Simulation summary

- MnTl12 in Im-3: SevenNet-l3i5 (machine-learned potential) lowest zone-centre optic mode frequency (negative when imaginary) 14.14 cm-1
- WInCl6 in F-43m: PET-MAD-S 1.6 (machine-learned potential) lowest zone-centre optic mode frequency (negative when imaginary) -26.65 cm-1
- Sc4FeSeS2 in P2/m: SevenNet-l3i5 (machine-learned potential) lowest zone-centre optic mode frequency (negative when imaginary) 46.95 cm-1
- YNiIn in Pnma: PET-OMat-S (machine-learned potential) lowest zone-centre optic mode frequency (negative when imaginary) 65.52 cm-1